Computed values

With r2SCAN+rVV10, we obtain for 1,2,4-triazole adsorbed on Si(100)-(2×1), with one OH and one H on each dimer, and every OH on the same side of the row (coverage 0.85 per nm², intact) a shortest hydrogen bond (O-H···N, from the surface's H to the acceptor) of 1.69 Å, a largest change in N-H bond length on adsorption of 0.021 Å, a largest change in C-N bond length on adsorption of -0.009 Å and a largest change in N-N bond length on adsorption of -0.002 Å.
With r2SCAN+rVV10, we obtain for HCHO adsorbed on amorphous SiO2 with 4.1 OH per nm² (coverage 0.69 per nm², intact) (remark: one small patch, and a learned potential made the glass; the surface is metastable, as it has a lower form; at best metastable, as a reacted form is lower in r2SCAN+rVV10) a shortest hydrogen bond (O-H···O, from the surface's H to the acceptor) of 1.84 Å, a largest change in C-O bond length on adsorption of 0.014 Å and a largest change in C-H bond length on adsorption of -0.009 Å.
With r2SCAN+rVV10, we obtain for CoCp(CO)2 adsorbed on amorphous InGaZnO4 with 6.9 OH per nm² (undissociated, 0.86 molecules/nm²) (remark: one small patch, and a learned potential made the glass; the surface is metastable, as it has a lower form) a shortest hydrogen bond (O-H···O, from the surface's H to the acceptor) of 2.07 Å, a largest change in Co-C bond length on adsorption of 0.048 Å and a largest change in C-C bond length on adsorption of 0.034 Å.
With r2SCAN+rVV10, we obtain for OH adsorbed on β-Si3N4(0001) with 6.0 OH and 6.0 NH per nm² (undissociated, 0.67 molecules/nm²) (remark: a self-trapped state could be lower; the gap nearly closes, so it's sensitive to the cell and method; the surface is metastable, as it has a lower form; at best metastable, as a reacted form is lower in r2SCAN+rVV10) a shortest hydrogen bond (O-H···O, from the surface's H to the acceptor) of 1.48 Å and a largest change in O-H bond length on adsorption of -0.011 Å.
Calculations on NH3 adsorbed on TiN(111) with a full monolayer of O at the next N lattice sites and 1/3 ML H bonded to the O (undissociated, 1.08 molecules/nm²) with r2SCAN+rVV10 (remark: an idealized termination) yield a shortest hydrogen bond (O-H···N, from the surface's H to the acceptor) of 1.57 Å and a largest change in N-H bond length on adsorption of 0.003 Å.
With r2SCAN+rVV10, we obtain for tetramethylethylenediamine adsorbed on hydroxylated α-Al2O3(0001), with 15.3 bridging OH per nm² (undissociated, 0.73 molecules/nm²) a shortest hydrogen bond (O-H···N, from the surface's H to the acceptor) of 1.86 Å and a largest change in C-N bond length on adsorption of 0.011 Å.
With r2SCAN+rVV10, we obtain for SiH2Cl2 adsorbed on an amorphous Si2N2O surface terminated with 1.7 NH2, 3.4 OH and 3.4 NH groups per nm² (undissociated, 0.85 molecules/nm²) (remark: one small patch, and a learned potential made the glass; the surface is metastable, as it has a lower form) a shortest hydrogen bond (N-H···Cl, from the surface's H to the acceptor) of 2.49 Å, a largest change in Si-Cl bond length on adsorption of 0.022 Å and a largest change in Si-H bond length on adsorption of -0.009 Å.
With r2SCAN+rVV10, we obtain for aniline adsorbed on fluorinated anatase TiO2(101), with 5.2 terminal F and 5.2 bridging F per nm² (undissociated, 0.86 molecules/nm²) (remark: the gap nearly closes, so it's sensitive to the cell and method) a shortest hydrogen bond (N-H···F, from the adsorbate's H to the acceptor) of 1.97 Å, a largest change in C-N bond length on adsorption of -0.048 Å and a largest change in C-C bond length on adsorption of 0.019 Å.